Calculated properties

| Crystal | Space group | Case | Theory | Remark | Result |
|---|---|---|---|---|---|
| reaction of ZrF$_3$-NH$_2$ (a model cluster for the oxidized zirconium nitride surface) with H$_2$O$_2$ in water that breaks the Zr–N bond without O–O cleavage | - | with 3 extra explicit water molecules and 1 M etchant, route where the new group first attaches to the metal | ωB97M-V/SMD//B3LYP-D4 | this method missed its lab check; includes the metal's uptake of water; the metal may hold too few waters | Gibbs energy of the product complex relative to the separated reactants (25 °C) -166.3 kJ/mol |
| non-crystalline In–Ga–Zn oxide with [In]:[Ga]:[Zn] = 4:2:3 | - | O atom (neighbours In at 2.11 Å (which has 5 O), In at 2.11 Å (5 O), In at 2.12 Å (5 O); 2.59 Å from the defect) at an O vacancy (charge +2; the missing O was bonded to 4 In; nearest metals In at 2.3 Å, In at 2.5 Å, In at 2.6 Å, Zn at 3.2 Å and In at 3.4 Å), broadened by 1 eV, energy scale aligned to the experimental peak of ZnO | r²SCAN with half a core hole | not checked against measurements; a learned potential made the glass | peak cross-section of the O K-edge absorption (1st of 3 peaks) 1.05 Mb; peak cross-section of the O K-edge absorption (2nd of 3 peaks) 0.87 Mb; peak cross-section of the O K-edge absorption (3rd of 3 peaks) 0.91 Mb |
| hydroxylated α-cristobalite SiO$_2$(101) with 4.9 single silanols per nm² | - | reaction O-AlEt2* + OH → O-AlEt(OH)* + Et (ligand's substitution by a radical; following O-H* + AlEt3 → O-AlEt2* + C2H6; the grafted Al is bonded to one O and one OH of the surface), 1.63 nm² slab cell | r²SCAN+rVV10 | not checked against measurements; the surface has already gained unpaired spins | adsorption energy before reaction (negative if bound) -2.79 eV |
| Sc diffusion in bulk Al | - | - | r2SCAN | this method missed its lab check | migration barrier of the pair of substitutional Sc and a vacancy on Al sites 1.00 eV |
| pristine Rh(111) slab | - | band of the C-C stretch of CH bonded to two C and Rh (mixed with the skeletal bend at Rh bonded to two C and 9 Rh; the 2nd highest in wavenumber of 3 such; one mode per cell) at the reacting site after the step RuCp2 → Ru(C5H5)* + C5H5*, lateral cell size 1.0 nm² | r²SCAN+rVV10 | the product may have lower forms | mean length of the stretching bonds 1.468 Å; Cartesian force constant between the bond's two atoms (along the bond) 21.6 eV/Å²; share of the named motion in the band 59 % |
| the reaction Mo(NH)I* → MoI* + NH* on Mo/N-terminated β-Mo2N(001) | - | - | optB88-vdW//rev-vdW-DF2 | the same calculation in rev-vdW-DF2 missed its lab check; the program warned about an electronic state; a lower path, on which other bonds change too, may exist | activation barrier from the adsorbed reactant 1.25 eV |
| non-crystalline In–Ga–Zn oxide with [In]:[Ga]:[Zn] = 2:1:1 | - | O atom (bonded to 1 In, 1 Ga and 1 Zn; to 2 In, 1 Ga and 1 Zn without the defect; 3.31 Å from the defect) at an O vacancy (charge 0; the missing O was bonded to 2 In, 1 Ga and 1 Zn; nearest metals Ga at 2.2 Å, Zn at 2.2 Å, In at 2.3 Å, In at 2.6 Å and In at 3.0 Å) | HSE06 on r²SCAN geometries | such values missed their lab check; a learned potential made the glass; includes a lasting rearrangement of the glass | quadrupole coupling C_Q of ¹⁷O 5.59 MHz |
| a-In-Zn-O (cation ratio In:Zn = 2:1) | - | In atom (bonded to 6 O; 3.34 Å from the defect) at interstitial H (charge -1; as a hydroxyl; nearest metals In at 2.4 Å, In at 2.7 Å, In at 2.7 Å, In at 3.3 Å and In at 3.4 Å) | LAK on r²SCAN geometries | such values missed their lab check, which had only other elements; a learned potential made the glass; it may ionize in a larger cell; metals trap two of the electrons, and in HSE06 such forms are almost never as stable as charge +1 | quadrupole coupling C_Q of ¹¹⁵In 210 MHz |
| •Si≡Si_2O centre near the interface of Si(001)/SiO$_2$/Al:HfO$_2$ | - | 0.4 Å into the Si from interface 4, the lower (001) face of Si against SiO2, total charge 0, reaction: Si• + H2 → Si-H + H | HISS | one path at one site in one model; the released atom ends up bonded, not free; an end point may not be fully relaxed; the path dips below its start; the reactants have a lower arrangement; the same calculation in HSE06 missed its lab check | forward barrier 0.74 eV; reaction energy (final less initial state) -0.22 eV |
| H$_2$O$_2$ adsorbed on bare bixbyite-structured In$_2$O$_3$(111) | - | coverage 0.56 × 10¹⁴ cm⁻², molecular state | rev-vdW-DF2//r²SCAN+rVV10 | at best metastable, as a reacted form is lower in r2SCAN+rVV10 | adsorption energy (negative if bound) -1.04 eV |
| (10-10) surface of GaN, capped with one NH$_2$ per top-layer Ga and one H per top-layer N, in which 1.0 NH$_2$ per nm² have been replaced by F | - | reaction NH2(surface) + 1/2 F2(g) → F(surface) + 1/2 N2(g) + H2(g), lateral cell area of 0.99 nm² | HSE06//r²SCAN+rVV10 | not checked against measurements | mean reaction energy (from zero up to this coverage) -2.80 eV |
| cubic ZrC | No. 225 | one O atom captured by the C monovacancy, nearest neighbors of O: 6 Zr | r2SCAN | - | shortest O-Zr distance 2.40 Å; distance of O from the nearest ideal C site (a vacated one) 0.00 Å |